Computed values

Task: estimate the rev-vdW-DF2//PBE0-D3(BJ) result for the gas-phase reaction cyclo[CH(CH2CH3)CH2CH2CH2CH2CH2] → cyclo[C(CH2CH3)CH2CH2CH2CH2CH] + H2 (remark: not checked against measurements).
Answer: reaction enthalpy at 298 K 101.0 kJ mol⁻¹

Task: estimate the r2SCAN+rVV10//PBE0-D3(BJ) result for the gas-phase reaction CHCCHCHCCH → CHCCCCCH + H2 (remark: not checked against measurements).
Answer: reaction enthalpy at 298 K 150.8 kJ mol⁻¹

Q: What does ωB97M(2)//PBE0-D3(BJ) give for the gas-phase reaction TaF5 + SiH4 → TaHF4 + SiH3F (remark: not checked against measurements)?
A: The reaction enthalpy at 298 K is 49.6 kJ mol⁻¹.

Q: What does ωB97M-V//PBE0-D3(BJ) give for the gas-phase reaction WO2(NMe2)2 → WO2H(NMe2) + MeN=CH2 (remark: not checked against measurements)?
A: The reaction enthalpy at 298 K is 168.3 kJ mol⁻¹, the Δ_rG (298 K, 1 bar) is 116 kJ mol⁻¹, the Δ_rG (500 K, 1 bar) is 79 kJ mol⁻¹ and the Δ_rG (700 K, 1 bar) is 42 kJ mol⁻¹.

Task: estimate the ωB97M(2)//PBE0-D3(BJ) result for the gas-phase reaction Se(NEt2)2 + H2O → Se(NEt2)(OH) + HNEt2 (remark: not checked against measurements).
Answer: reaction enthalpy at 298 K 21.6 kJ mol⁻¹

Q: What does ωB97M(2)//PBE0-D3(BJ) give for the gas-phase reaction SiF2(CH3)2 → C2H6 + SiF2 (remark: not checked against measurements)?
A: The reaction enthalpy at 298 K is 204.4 kJ mol⁻¹.

Task: estimate the PW6B95-D3(BJ)//ωB97X-D3(BJ) result for the gas-phase ligand exchange SiH2Cl2 + SiH2Cl2 → SiHCl3 + SiH3Cl (remark: not checked against measurements).
Answer: enthalpy of reaction at 298 K 0.2 kJ mol⁻¹

Q: What does ωB97M-V//ωB97X-D3(BJ) give for SiCl₄ + CH₃CH(CH₃)OH → SiCl₃OCH(CH₃)₂ + HCl (gas-phase protonolysis)?
A: The enthalpy of reaction at 298 K is -34.2 kJ mol⁻¹, the ΔG_r at 1 bar and 100 °C is -27.0 kJ mol⁻¹, the ΔG_r at 1 bar and 200 °C is -24.2 kJ mol⁻¹, the ΔG_r at 1 bar and 300 °C is -21.3 kJ mol⁻¹ and the ΔG_r at 1 bar and 400 °C is -18.4 kJ mol⁻¹.

Task: estimate the ωB97M-V//ωB97X-D3(BJ) result for the gas-phase reaction H2O + cyclo[OSiH2OSiH2OSiH2] → HOSiH2OSiH2OSiH2OH (second reactant: a molecular model of a siloxane ring of three Si; surface modeled: silica) (remark: not checked against measurements).
Answer: enthalpy of reaction at 298 K -20.7 kJ mol⁻¹, ΔG_r at 1 bar and 100 °C 21.0 kJ mol⁻¹, ΔG_r at 1 bar and 200 °C 32.6 kJ mol⁻¹, ΔG_r at 1 bar and 300 °C 44.1 kJ mol⁻¹ and ΔG_r at 1 bar and 400 °C 55.4 kJ mol⁻¹

Task: estimate the ωB97M-V//PBE0-D3(BJ) in PySCF result for the gas-phase reaction Hhfac → hfac + H (Hhfac: hexafluoroacetylacetone (enol), hfac: hexafluoroacetylacetonate) (remark: not checked against measurements).
Answer: reaction enthalpy at 298 K 415.1 kJ mol⁻¹

Q: What does PBE0-D3(BJ)//ωB97X-D3(BJ) give for the gas-phase silylation SiHCl3 + SiHCl3 → SiHCl2SiCl3 + HCl (remark: not checked against measurements)?
A: The enthalpy of reaction at 298 K is 87.3 kJ mol⁻¹.

Task: estimate the PBE0-D3(BJ) result for the gas-phase reaction AlH2(CH3) → Al(CH3) + H2 (remark: the same calculation in ωB97M-V missed its lab check).
Answer: reaction enthalpy at 298 K 119.5 kJ mol⁻¹ and reaction entropy at 298 K and 1 bar 96 J/(mol K)

Q: What does PW6B95-D3(BJ)//ωB97X-D3(BJ) give for the bimolecular gas-phase exchange MoO₂Br₂ + Si₂H₆ → MoH(O)₂Br + SiH₃SiH₂Br (remark: not checked against measurements)?
A: The enthalpy of reaction at 298 K is 52.2 kJ mol⁻¹.

Q: What does PBE0-D3(BJ)//ωB97X-D3(BJ) give for the gas-phase reaction Hf(CH3O)3Cp + C6H5OH → Hf(OC6H5)(CH3O)2Cp + CH3OH (second reactant: a molecular model of a phenolic hydroxyl; surface modeled: an oxidised carbon mask, or a resist) (remark: not checked against measurements)?
A: The enthalpy of reaction at 298 K is -12.4 kJ mol⁻¹.

Task: estimate the ωB97M-V//PBE0-D3(BJ) result for the gas-phase reaction MoOBr2 → MoOBr + Br (remark: not checked against measurements).
Answer: reaction enthalpy at 298 K 360.4 kJ mol⁻¹

Q: What does PBE0-D3(BJ) give for the gas-phase reaction ReO3Me + H2O → ReO3(OH) + CH4 (remark: not checked against measurements)?
A: The reaction enthalpy at 298 K is -48.5 kJ mol⁻¹ and the reaction entropy at 298 K and 1 bar is 1 J/(mol K).